{"compound": "Ta3VO10", "space_group": "Amm2", "system": "N substituting for O (site 2 of 6), 10% N", "method": "DFT-PBEsol", "total spin moment m_s of the cell [μB]": 1, "largest local magnetic moment (spin contribution) [μB]": 0.463}
{"compound": "monoclinic ordered Sn0.5Si2.5N4", "space_group": "Pm, no. 6", "system": "neutral silicon vacancy (site 4 of 5), 28-site supercell", "method": "PBEsol+D3(BJ)", "remark": "doubtful: the cell, or its vacuum, may be too small for this result", "total spin moment m_s of the cell [μB]": 2, "largest local magnetic moment (spin contribution) [μB]": 0.582}
{"compound": "tetragonal ordered W0.5Mo0.5O3", "space_group": "P4mm, no. 99", "system": "nitrogen dopant on an oxygen site (next to 1 W), dopant: N, 8.33%", "method": "DFT-PBE", "total spin moment m_s of the cell [μB]": 1, "largest local magnetic moment (spin contribution) [μB]": 0.440}
{"compound": "orthorhombic AgNO2", "space_group": "Imm2, no. 44", "system": "cadmium dopant on a silver site, sublattice concentration 1/8", "method": "rev-vdW-DF2", "remark": "doubtful", "total spin moment m_s of the cell [μB]": 0.421, "largest local magnetic moment (spin contribution) [μB]": 0.046}